Computed values

Crystal, Symmetry, System, Functional, Result, measured
AgBTe₂, I4̄2d, -, r2SCAN meta-GGA, net spin moment 0.00 μB/atom, -
Ta₃ZnN, Cmcm, -, r2SCAN meta-GGA, calculated density 14.60 g/cm³; energy above the lowest-energy combination of other phases 80 meV/atom; E_coh 6.65 eV per atom; DOS at E_F 0.34 per eV per atom, -
TiO₂(B), C2/m, -, r2SCAN meta-GGA, modulus of rigidity (G) 67 GPa; elastic modulus 182 GPa, "TiO2 (P42/mnm): Young's modulus 284.2 GPa (density 4250 kg/m3, read from graph); TiO2 (rutile, P42/mnm): shear modulus 108.1 GPa (isotropic polycrystalline average)"
Li6AcSb3, R-3m, -, r2SCAN+rVV10, "theoretical smallest direct band-gap energy E_g,dir 1.11 eV", -
LiCuSiS₃, P4₂/mnm, -, r2SCAN+rVV10, net spin moment 0.00 μB/atom, -
Cs₈TaNbAs₂S₆, R3, -, HSE06+D3, net spin moment 0.00 μB/atom, -
η-carbide-type Hf₄Co₂N, -, -, "r2SCAN, with faces that a learned potential relaxed and DFT didn't", "nanoparticle formation energy ΔE_f at a size of 5 nm, using slab models relaxed only with a machine-learned interatomic potential -0.484 eV per atom", -
ScPtAs, F4̄3m, (100) slab, r2SCAN meta-GGA, work function Φ 4.09 eV, -
ErAuSn, P6₃mc, -, r2SCAN meta-GGA, calculated density 11.62 g/cm³; energy above the lowest-energy combination of other phases 70 meV/atom; DOS at E_F 0.11 per eV per atom, -
NaYSiO₄, Pnma, (010) slab, r2SCAN meta-GGA, surface energy per unit area 1.01 J/m², -
CaGdTl₂, P4/mmm, (100) slab, RPBE, DFT-RPBE adsorption energy E_ad of molecularly adsorbed N₂ -0.65 eV, -
KTi₆C₄O₄, P2₁/m, -, r2SCAN meta-GGA, calculated density 4.04 g/cm³; energy above the lowest-energy combination of other phases 16 meV/atom; DOS at E_F 0.13 per eV per atom, -
V3RuSi8, P4/mmm, -, DFT-LDA, volume 12.2 Å^3/atom, -
majindeite (Mg₂Mo₃O₈), -, -, r2SCANh, formation energy -2.42 eV per atom, -
AgCu₂SbS₄, I4̄, -, HSE06+D3, net spin moment 0.00 μB/atom, -
KLa₂ThSb₂Te₂, R3̄m, -, r2SCAN+rVV10, γ (most stable face and termination) 0.50 J/m², -
Ti8O15, P-1, (103) surface, r2SCAN meta-GGA, "molecular CH₄ adsorption energy (DFT, r2SCAN) -0.29 eV", -
CdAl2Se2S2, R-3m, -, HSE06+D3, formation energy -0.94 eV per atom, -
PdSbO4, Cmmm, -, r2SCAN meta-GGA, largest local moment 0.49 Bohr magnetons; magnetization 0.00 T; Fermi-level spin polarization magnitude 0.00 %; min(E_non-FM) − E_FM -18 meV per magnetic atom, -
In3Zr6N4, P-6m2, -, r2SCAN meta-GGA, compression modulus 150 GPa, -
antiperovskite Ba₃SnO, Pm3̄m, -, r2SCAN+rVV10, average surface energy γ_avg of the Wulff particle 0.67 J/m²; flatness of the equilibrium crystal shape 1; elongation of the equilibrium crystal shape 1; equilibrium crystal shape (ECS) sphericity Ψ 0.95; formation energy of a 5 nm nanoparticle -1.504 eV per atom, -
Na7CuGa8Si16O48, C2, (001) surface, r2SCAN meta-GGA, surface energy per unit area 1.16 J/m², -
Y₄Al₄O₁₁, P1, -, HSE06 hybrid DFT, theoretical bandgap energy 2.77 eV, -
Lu₂Be₂SiO₇, P4̄2₁m, -, r2SCAN meta-GGA, self-trapped hole (STH) binding energy 0.90 eV; separation between the STH level and the top of the valence band 2.27 eV; depth of the self-trapped hole level on O 2.27 eV, -